At the DFT-HSE06 level, the Ba_Si defect in 3C-silicon carbide shows a distance between Ba and its nearest neighbor C in the -1 charge state of 2.32 angstrom and a displacement of Ba from the lattice site in charge state -1 of 0.24 angstrom.
At the DFT-r2SCAN level, the Ba_C defect in carbon (Fd-3m) shows a distance between Ba and its nearest neighbor C in the +2 charge state of 1.97 angstrom, a displacement of Ba from the lattice site in charge state +2 of 0.22 angstrom, a distance between Ba and its nearest neighbor C in the +1 charge state of 1.94 angstrom, a displacement of Ba from the lattice site in charge state +1 of 0.28 angstrom, a distance between Ba and its nearest neighbor C in the 0 charge state of 1.91 angstrom and a displacement of Ba from the lattice site in charge state 0 of 0.32 angstrom.